First-principles data

Ni8ScB15O32 (space group P1) was studied in r2SCAN+U, where its ΔEf equals -2.26 eV atom⁻¹.

Within r2SCAN+rVV10, LaMgGa3 (space group I-4m2) (spin-unpolarized) is found to have a ΔEf of -0.57 eV atom⁻¹.

Within r2SCAN, Hf5Ga2C3 (space group R-3m) is found to have a ΔEf of -0.91 eV atom⁻¹.

Within r2SCAN, TlAgZn2S4 (space group I-42m) is found to have a ΔEf of -0.58 eV atom⁻¹.